Calculations on ScCoGaAl4 in P4/mmm with r²SCAN yield a density ρ of 4.23 g cm⁻³, a cohesive energy Ec of 4.20 eV per atom and an electronic DOS g(EF) of 0.274 per eV per atom.
Calculations on KBaOs2O6 in Fm-3m with r²SCAN yield an E_form of -1.67 eV per atom.
With r²SCAN, we obtain for ZnSO4 in F-43m a density ρ of 2.27 g cm⁻³, an energy relative to the most stable decomposition products of 97 meV per atom and a cohesive energy Ec of 4.10 eV per atom. In the lab, ZnSO4 (Pnma) shows a cohesive energy of 2389 kJ/mol (atomisation enthalpy at 298 K). In the lab, ZnSO4 (zinkosite, Pnma) shows a density of 3.883 g/cm³ (298 K).
With r²SCAN, we obtain for Mg2Ru3Ir2Si3 in R-3m an incompressibility of 235 GPa.